rev-vdW-DF2 run on C1 N1 Nb1 Zr1 [P3m1, trigonal], O atom occupying a N lattice site, 25% O-doped finished: DOS within ~0.4 eV of E_F = 0.309 states/eV per atom
PBEsol+DMFT run on L12 Fe3Ga [Pm-3m], (311) surface, 4.3 Å film finished: theoretical band gap = 0.00 eV
HSE03 run on Si6 Ta1 Ti2 (001) [C222, orthorhombic], film thickness 6.5 Å finished: WF = 3.95 eV
r2SCAN run on Co1 Fe1 Ni1, (001)-oriented slab, approximately 11 Å thick, indexed in the ordered unit cell, with Al on the outermost Fe sites finished: magnetization M = 1.34 Bohr magnetons per atom
PBEsol run on Ni1 Ru1 Y2 [P4/mmm, tetragonal] finished: DOS within ~0.4 eV of E_F = 0.467 states/eV per atom
r²SCAN+D4 run on AgAl3 [P4/nmm] finished: V/N = 16.1 Å³/atom
r2SCAN run on Ba3 Ca1 Se4 [Cmmm, orthorhombic], Sb atom occupying a Se lattice site (next to 5 Ba and 1 Ca), 1 of 16 replaced finished: unit cell dimension a = 9.258 Å, b lattice parameter = 13.02 Å, c = 4.592 Å, mean distance between the dopant and its 6 nearest neighbours = 3.365 Å, relative change in volume per atom = 1.488 %
PBEsol run on Al1 Au6 Y1 [C2/m, monoclinic] finished: V/N = 17.8 Å³/atom
LDA run on copper diselenide (11-20) [P63/mmc, hexagonal], film thickness 9.5 Å finished: WF = 5.37 eV
PET-OMat-S (machine-learned potential) run on Cu2 V3 [I4/mmm, tetragonal], Pd atom occupying a Cu lattice site, 1 of 10 replaced finished: energy of substitution = -0.68 eV
LDA run on NaHgSe [C2/m] finished: theoretical largest gap near E_F = 1.224 eV, theoretical HOMO-LUMO energy gap ΔE_HL = 1.224 eV
HSE06 run on Mo2 S8 Ta1 Ti1 [P-6m2, hexagonal], Se atom occupying a S lattice site (site 1 of 4), 4.17% Se-doped finished: DOS within ~0.4 eV of E_F = 0.208 states/eV per atom